## gaseous HfF4(OH2), name: aquatetrafluorohafnium
r2SCAN-D4//ωB97X-D3(BJ) results
remark: not checked against measurements
vertical IE: 12.56 eV
vertical EA: 0.20 eV
electron affinity (adiabatic, anion in loosely held pieces): 0.17 eV
vertical detachment energy (VDE) of the anion as a loosely bound fragment complex: 2.73 eV

## the reaction Rh(cod)Cp(g) + 1/2 CH3OH(g) → Rh(s) + cod(g) + CpH(g) + 1/2 HCHO(g), cod: 1,5-cyclooctadiene
ωB97M-V with measured sublimation enthalpies results
remark: this method missed its lab check
heat of reaction at 298 K (ΔH): 0.30 eV

## amorphous phase of HfAl2O5, reaction Al-O + H2O → Al-OH + H-O of one molecule with one Al-O bond, attack at Al with 4 O nearest neighbors, breaking a typical 1.75 Å bond to O, which has 1 Al and 2 Hf neighbors and bond angles of 96° and 126° with that bond
r2SCAN+rVV10 results
remark: this method missed its lab check on reaction energies; a learned potential made the glass; other bonds change too; the search is unsure in glasses with a metal; the attacked bond doesn't fully break; includes a lasting rearrangement of the glass
E(product) − E(empty glass) − E(free molecule): 0.32 eV

## Al3Zr4 (space group P6/mmm), V_Zr, site point group 6mm, Wyckoff multiplicity 2
r2SCAN + dilute-defect thermodynamics results
remark: this method missed its lab check on diffusion in compounds; uses lower magnetic states in which it wasn't relaxed
E_f^eff (300 °C, stoichiometric): 2.32 eV
effective formation energy at 300 °C with 0.2 at.% excess Al: 1.63 eV
effective formation energy at 300 °C with 0.2 at.% excess Zr: 3.00 eV

## amorphous InGaZnO4, Ga atom (with a share of the trapped electrons; neighbours O at 1.89, 1.93 and 1.93 Å; nearest metal In at 2.64 Å; 3.13 Å from the defect) at interstitial H (charge -1; as a hydroxyl; nearest metals Ga at 2.4 Å, Zn at 2.6 Å, In at 2.8 Å, Ga at 3.1 Å and Zn at 3.3 Å)
LAK on r2SCAN geometries results
remark: such values missed their lab check; a learned potential made the glass; metals trap two of the electrons, and in HSE06 such forms are almost never as stable as charge +1; includes a lasting rearrangement of the glass
nuclear quadrupole coupling constant C_Q of ⁷¹Ga: -20.9 MHz
electric field gradient asymmetry parameter: 0.53

## amorphous SiO2 with a surface OH density of 4.1 nm⁻², band of the Si-O stretch of O bonded to Mo and Si (mixed with the symmetric Mo-O stretch of O bonded to Mo and Si; one mode per cell) at the reacting site after the step O-H* + O-MoCl4* → (O)2MoCl3* + HCl (earlier: MoCl5 binds at O-H and loses Cl as HCl), simulation cell of 1.5 nm²
rev-vdW-DF2 results
remark: not checked against measurements; one small patch, and a learned potential made the glass; the product may have lower forms
IR band intensity per simulation cell (electric field along the surface normal): 470 km/mol

## polar o-phase (Pca21) Hf0.5Zr0.5O2 (011) film with 8 layers of metal ions and vacuum on both sides, polar axis: c, ordering: alternate Hf and Zr planes, adsorbates per 37 Å²: 1 OH⁻ on positive face, 1 H⁺ on negative face
PBEsol on r2SCAN+rVV10 geometries results
remark: not checked against measurements
γ_surf (mean of both faces, relative to the crystal and free H2O at 0 K): 1.1 J/m^2
relative energy ΔE taking the bulk m-phase (P21/c) and isolated H2O at 0 K as zero: 373.5 meV per cation
energy of the parent bulk crystal relative to the bulk monoclinic (P21/c) phase: 55.2 meV per cation

## amorphous 1:3:2 indium-gallium-zinc oxide, O atom (bonded to 1 In, 1 Ga and 1 Zn at 1.82 to 2.16 Å), non-defective cell, melt-quench realization 3
r2SCAN results
remark: such values missed their lab check; a learned potential made the glass
¹⁷O QCC (C_Q): 4.84 MHz
electric field gradient asymmetry parameter: 0.51